DFT results

Task: estimate the DFT-r2SCAN result for Y5MgCu4 (space group P4/mmm).
Answer: EFG Vzz (Mg) -0.54 ×10²¹ V/m², magnesium electric field gradient (EFG) asymmetry parameter 0.00, Mg quadrupolar coupling constant CQ (absolute value) 2.58 MHz and highest-frequency Mg NQR line 0.773 MHz